First-principles data

DFT-r2SCAN predicts that near-interface W_In after H addition in a stack of amorphous Al2O3 on (001)-oriented bixbyite In2O3 (in bixbyite In2O3, 0.9 Å from interface 1) (remark: one site in one model; the passivant doesn't stay bonded at the defect; its depth differs with its charge; not checked against measurements) has a passivation reaction energy Er w.r.t. molecular H2, with the Fermi level midway between the VBM and CBM of In2O3 in the bixbyite structure (negative values exothermic) of -1.24 eV.
DFT-r2SCAN gives a threefold-coordinated Ge site (two Ge neighbors, one O neighbor) with H added to its dangling bond near the Al2O3/Ge(001) boundary (top interface Al2O3/Ge(001), no. 1, 0.8 Å on the Ge side) (remark: one site in one model; a lower structure may be missing; not checked against measurements) a ΔE_rxn for passivation (ref. molecular H2, EF at Ge midgap, neg. = exothermic) of -0.56 eV.